Computed values

Rb2MnI6 (space group Fm-3m) / DFT-r2SCAN / calculated bandgap energy 0.0 eV
In<sub>4</sub>BaSb<sub>2</sub> (space group C2/m), neutral In vacancy (6-fold site), 28-atom simulation cell, with respect to the elemental phases / DFT-PBEsol / formation energy E<sub>f</sub> 0.6 eV
TiSiSb, film, in (100) orientation,, roughly 9 angstroms thick, using the ordered phase's crystallographic axes, outermost titanium atoms replaced by zirconium / DFT-PBEsol / density of states N(E) averaged over approximately E<sub>F</sub> ± 0.2 eV 0.671 states/eV per atom
Ni<sub>4</sub>Sc<sub>3</sub>P<sub>4</sub> (space group C2/m), neutral P vacancy (9-fold site), 33-atom simulation cell, with respect to the elemental phases / DFT-HSE06 (remark: doubtful: it includes the strain energy of another functional's geometry) / formation energy E<sub>f</sub> 3.2 eV
Pd5CuAs (space group P4/mmm), neutral Pd vacancy (11-fold site), 28-atom cell / r²SCAN+SOC / density of states N(E) averaged over approximately E<sub>F</sub> ± 0.4 eV 0.541 states/eV per atom
Zr5Ge4 (space group P63/mcm), Nb substituting for Zr (8-fold site), 1 in 20 / DFT-PBEsol / density of states N(E) averaged over approximately E<sub>F</sub> ± 0.4 eV 0.464 states/eV per atom
Ag<sub>2</sub>RuSc<sub>3</sub> (space group P4/mmm), (110) face, 9.2 Å thick / PET-OMAD-S (machine-learned potential) / E<sub>surf</sub> 1.4 J m-2
Ir2SbAsTe2 (space group P21) / DFT-r2SCAN / cell volume per atom 21 A^3/atom
InBa<sub>3</sub>S<sub>4</sub>Cl (space group I4/mcm), neutral Cl antisite on the S site, supercell of 36 atoms / DFT-r2SCAN / greatest distance moved by any host atom 0.265 angstrom
InZnBr3 (space group P1), neutral Zn-on-In antisite (site 2 of 2), 30-atom cell / DFT-PBEsol (remark: doubtful: differences from other cells or methods may come from unequal k-meshes, smearings or other settings) / largest atomic spin magnetic moment 0.368 μB
Hg<sub>2</sub>SiGeS<sub>2</sub> (space group Pc) / DFT-PBEsol / cell volume per atom 21 A^3/atom
BiAsSe<sub>3</sub> (space group R3m) / mBEEF (remark: doubtful: it includes the strain energy of another functional's geometry) / E<sub>form</sub> -0.1 eV/atom